Computed values

At the r²SCAN level, Ba3Si6O12N2 [#147] shows a density ρ of 4.18 g/cm3, a decomposition energy (negative if stable) of -14 meV atom⁻¹ and a cohesion energy of 6.31 eV atom⁻¹.
According to r²SCAN+rVV10, ScGeTe3 [#11] has a density ρ of 5.58 g/cm3, a decomposition energy (negative if stable) of 71 meV atom⁻¹, a cohesion energy of 3.81 eV atom⁻¹ and a density of states at the Fermi level of 0.38 per eV per atom.
According to r²SCAN, thulium oxyselenide [#164] has a density ρ of 9.14 g/cm3 and a decomposition energy (negative if stable) of -82 meV atom⁻¹.
According to r²SCAN+U, Ni3Zn4Mg24SrO32 [#139] has a density ρ of 4.37 g/cm3 and a decomposition energy (negative if stable) of 53 meV atom⁻¹.
At the r²SCAN+rVV10 level, Ba2WO3F4 [Cc] shows a density ρ of 6.27 g/cm3, a decomposition energy (negative if stable) of -34 meV atom⁻¹ and a cohesion energy of 5.99 eV atom⁻¹.
At the r²SCAN level, Fe3YBa2O8 [#123] shows a density ρ of 6.06 g/cm3, a decomposition energy (negative if stable) of 10 meV atom⁻¹ and a cohesion energy of 5.74 eV atom⁻¹.
According to r²SCAN+rVV10, InSb2S4I [C2/m] has a density ρ of 5.00 g/cm3, a decomposition energy (negative if stable) of 35 meV atom⁻¹ and a cohesion energy of 3.21 eV atom⁻¹.
At the r²SCAN level, MnCa7Sr24O32 [#160] shows a density ρ of 4.66 g/cm3, a decomposition energy (negative if stable) of 49 meV atom⁻¹ and a cohesion energy of 5.32 eV atom⁻¹.